According to r²SCAN, the CeSi2 (110) surface (space group I4_1/amd) (thickness t = 5.7 Å) has a surface energy σ of 1.0 J/m2.